| formula | symmetry | method | logarithmic average phonon frequency ω_log with spin-orbit coupling [meV] | defect-free London length λL with spin-orbit effects included [nm] | coherence length ξ of the defect-free superconductor with spin-orbit interaction [nm] | relative spread of the superconducting gap Δk across the Fermi surface with spin–orbit coupling (SOC) [%] | λ⟨ω²⟩ with SOC [meV²] |
|---|---|---|---|---|---|---|---|
| cubic Li3MgPb4 | Im-3m, cubic | PBEsol | 5.4 | 43 | 154 | 28 | 100 |